Calculated properties

compound	system	functional	remark	free-surface segregation energy (substitutional, bulk CoSi2 reference, solute on the CoSi2 fracture face, negative = binding) [eV]
Ti-substituted Si site at the coincidence heterointerface of Si-terminated CoSi2(111) with two-layer graphene	one solute atom per 1.10 nm², matched at 3:7 surface cells, rotated by 10.9°, graphene strained by 0.1% and 0.1%	r²SCAN+rVV10	not checked against measurements; an idealized interface, with no sites tried inside the graphene	-0.20